Calculated properties

## BeCd4Se2Te3 (Cm), (010) surface, 4.3 Å film
PET-OMAD-S (machine-learned potential) results
γ_surf: 0.25 J/m2

## brownmillerite Sr2In2O5 (Ima2), P substituting for O (site 3 of 3), 5% P
PBEsol+D3(BJ) results
net spin magnetic moment per cell: 1 μB
maximum atom-resolved spin moment: 0.461 μB